DFT results

orthorhombic MoTi$_{3}$ (Cmcm) by RPA@r2SCAN -> enthalpy of formation 0.01 eV atom⁻¹
cubic TaGe (F$\bar{4}$3m) by DFT (PBEsol) -> enthalpy of formation 1.11 eV atom⁻¹